First-principles data

[PBEsol on HSE06 geometries] BN (space group #216), chromium substituting for boron, spin-5/2 center with charge -2 and near-Td symmetry: N↑ − N↓ summed over all B atoms = 0.90 electrons, N↑ − N↓ summed over all Cr atoms = 3.29 electrons, N↑ − N↓ summed over all N atoms = 0.81 electrons